r2SCAN run on orthorhombic K2Cu5Te5 (space group Cmcm) finished: magnetic moment = 0.00 μB per atom
r2SCAN+rVV10 run on claudetite (arsenic trioxide) (space group P21/c) finished: magnetic moment = 0.00 μB per atom
PBEsol run on cubic Sc3SnB (space group Pm-3m) finished: magnetic moment = 0.00 μB per atom
r2SCAN+rVV10 run on tetragonal CaNi2P2 (space group I4/mmm) finished: magnetic moment = 0.00 μB per atom
r2SCAN run on tetragonal HfZr3O8 (space group I-42m) finished: magnetic moment = 0.00 μB per atom
r2SCAN run on Y3GeN (space group Cmcm) finished: magnetic moment = 0.00 μB per atom
r2SCAN run on orthorhombic TbTcAl (space group Imma) (remark: 4f moments left out) finished: magnetic moment = 0.00 μB per atom
PBE0 run on triclinic Zr15TaO32 (space group P1) (remark: the magnetic order is undecided) finished: magnetic moment = 0.02 μB per atom
r2SCAN run on cubic Tm4Ru3Zn (space group Im-3m) (remark: 4f moments left out) finished: magnetic moment = 0.00 μB per atom
r2SCAN run on orthorhombic Sc5MnRh6 (space group Immm) finished: magnetic moment = 0.38 μB per atom
r2SCAN run on monoclinic Ba5CaTa36O96 (space group C2) finished: magnetic moment = 0.00 μB per atom
r2SCAN run on tetragonal TiNbCu2 (space group P4/nmm) finished: magnetic moment = 0.00 μB per atom
r2SCAN+rVV10 run on orthorhombic TbO(NO3) (space group Aem2) (remark: 4f moments left out) finished: magnetic moment = 0.00 μB per atom
r2SCAN run on Ni3IrGe2 (space group Pmc21) finished: magnetic moment = 0.00 μB per atom
r2SCAN run on triclinic CuNi9O10 (space group P-1) finished: magnetic moment = 0.05 μB per atom
r2SCAN run on orthorhombic LaInS3 (space group Pnma) finished: magnetic moment = 0.00 μB per atom
r2SCAN run on tetragonal V4Mo3Al (space group P4/mmm) finished: magnetic moment = 0.00 μB per atom
r2SCAN+rVV10 run on YPS (space group Pnma) finished: magnetic moment = 0.00 μB per atom
r2SCAN+rVV10 run on indium antimonide finished: magnetic moment = 0.00 μB per atom
r2SCAN run on hexagonal HoMgNi (space group P-62m) (remark: 4f moments left out) finished: magnetic moment = 0.00 μB per atom
r2SCAN+rVV10 run on orthorhombic Pr2Au5Zn5 (space group Pmmm) (remark: 4f moments left out) finished: magnetic moment = 0.00 μB per atom
r2SCAN+rVV10 run on tetragonal Ag2GaBSe4 (space group I-4) finished: magnetic moment = 0.00 μB per atom
r2SCAN run on tetragonal Sr2CuGaO3S (space group P4/nmm) finished: magnetic moment = 0.00 μB per atom
HSE06 run on rhombohedral Sc2CSe (space group R-3m) finished: magnetic moment = 0.00 μB per atom